DFT results

[HSE06] MgYAg6 intermetallic [C2/m], Pb_Ag (next to 8 Ag, 3 Mg and 1 Y), dopant: Pb, 8.33%: DOS near EF (about ±0.4 eV) = 0.281 states/eV per atom
[HSE06] lanthanum gallium selenide La5GaSe4 [I4/m], (100) surface, 9.6 Å thick film: DOS near EF (about ±0.2 eV) = 0.406 states/eV per atom
[SevenNet-0 (machine-learned potential)] chromium nickel boride Cr2NiB2 [P4/mbm], N_B, substitution level 1/16: substitution energy = 1.37 eV
[r2SCAN] Zr4AgZn intermetallic [P4/mmm], (101) surface, 9.4 Å thick film: DOS near EF (about ±0.2 eV) = 1.002 states/eV per atom
[r2SCAN] NbPtAu [Cmcm], (001) surface, 11.6 Å film: avg. NN distance rNN = 2.775 Å, film thickness t from the outermost nuclear positions = 9.898 Å, shortest nearest-neighbor distance = 2.731 Å
[LDA] yttrium bismuth selenide Y6BiSe5 [C2/m], (010) surface, 6.1 Å thick film: DOS near EF (about ±0.2 eV) = 0.673 states/eV per atom
[r2SCAN] scandium nickel tin germanide Sc4Ni6Sn3Ge [Pm]: mass per unit volume = 7.005 g cm⁻³, avg. NN distance rNN = 2.588 Å, a-axis length = 7.483 Å, cell parameter along the b axis = 4.295 Å, unit-cell parameter c = 7.525 Å, ∠(a, c) of the conventional cell = 109.7 deg
[PBEsol] TaNi14Ga intermetallic [P4/mmm]: DOS near EF (about ±0.4 eV) = 1.348 states/eV per atom, spin polarization near EF = -36.42 %, largest on-site spin moment = 0.661 Bohr magnetons